{"formula": "tetragonal (P42/nmc) Hf0.5Zr0.5O2 with Ce on 6.25% of the cation sites", "case": "clamped to the polar phase's (111) plane at -2% biaxial strain, in its own lowest orientation, one quasi-random Hf15Zr15Ce2O64 cell", "xc": "HSE06 on r²SCAN+rVV10 geometries", "remark": "the same calculation in r2SCAN+rVV10 missed its lab check; the tetragonal cell is distorted, and is tetragonal only on average", "relative energy (polar Pca2_1 film = 0) [meV per formula unit]": 0.6}